Calculations on CdZn7S7Se in P3m1 with DFT (r2SCAN) yield a length of lattice vector a of 3.858 Å, a lattice constant c of 25.52 Å, a density ρ of 4.408 g/cm^3 and a nearest-neighbor distance averaged over all atoms of 2.354 Å.